First-principles data

Task: estimate the HSE result for a vacancy–vacancy defect pair (VZn–VO) in monoclinic InGaZnO4 (P2/m) (Ga and Zn ordered in rows, charge +1, spin 1/2, on the O site with 2 Ga and 2 Zn at a mean 1.99 Å, about C1 symmetry, nucleus: O with 2 Ga at 1.84 Å and 1 Zn at 2.20 Å, 3.01 Å from the atom with the most spin).
Answer: ¹⁷O HFC principal value A_ii (lowest in magnitude) -0.50 MHz, ¹⁷O principal hyperfine coupling constant (middle by magnitude) -0.52 MHz, oxygen-17 hyperfine interaction tensor eigenvalue farthest from zero -24.0 MHz and core spin-polarisation contribution to A_iso(¹⁷O) 6.54 MHz

Q: What does r²SCAN+rVV10 give for the band of the Ge-Si stretch of SiH bonded to two Cl and Ge (mixed with the skeletal bend at SiH bonded to two Cl and Ge; one mode per cell) at the reacting site after the step SiH2Cl2(g) → SiHCl2* + H* (at neighbouring atoms of two dimers in one row (bare Ge and bare Ge)) on bare Si(001) slab with the (2×1) reconstruction (in-plane cell area of 2.4 nm²) (remark: the product may have lower forms)?
A: The mean bond length ⟨r⟩ of the stretching bonds is 2.359 Å, the Cartesian IFC between the bonded atoms in the bond direction is 9.2 eV/Å² and the relative weight of the specified vibration in the band is 66 %.